When tetragonal WSi2 (space group I4/mmm) is calculated with PBEsol with the coupling to phonons, with spin-orbit coupling, the Sommerfeld coefficient with SOC is 0.57 mJ/(mol K²).

We ran PBEsol with the coupling to phonons, with spin-orbit coupling on Na4Sn (space group I4/m) and found that its Sommerfeld coefficient with SOC is 3.26 mJ/(mol K²).

When Pb$_2$La$_4$Cl$_3$ (space group P$\bar{3}$m1) is calculated with PBEsol with the coupling to phonons, with spin-orbit coupling, the Sommerfeld coefficient with SOC is 12.30 mJ/(mol K²).

When AcMg (space group Pm-3m) is calculated with PBEsol with the coupling to phonons, with spin-orbit coupling, the Sommerfeld coefficient with SOC is 8.44 mJ/(mol K²).

We ran PBEsol with the coupling to phonons, with spin-orbit coupling on Sc6OsBi2 (space group P-62m) and found that its Sommerfeld coefficient with SOC is 30.33 mJ/(mol K²).